compound & case & functional & remark & isotropic ⁵¹V hyperfine coupling a [MHz] & axial ⁵¹V hyperfine coupling b (A∥ = a + 2b) [MHz] \\
\hline
4H-SiC & C self-interstitial neighboring a vanadium-for-Si substitution, 4H polytype, charge 0, spin 1/2, on the quasi-cubic site of Si, about Cs symmetry, nucleus: V with 5 C at 1.87 to 2.04 Å, part of the defect and with the most spin & PBEsol on HSE06 geometries & transition-metal guests' couplings missed their lab check; the orbital term is left out, and may be large & -48.9 & -43.1 \\